First-principles data

Calculations on monoclinic H4MnO2Br2 (space group C2/m, monoclinic) (+1% uniaxial strain along [010]) with HSE06 (remark: not the ground state) yield a calculated band gap of 4.49 eV.
Calculations on fluorite-type cobalt disilicide (+1.6% biaxial strain in the (001) plane) with WC yield a calculated band gap of 0.00 eV.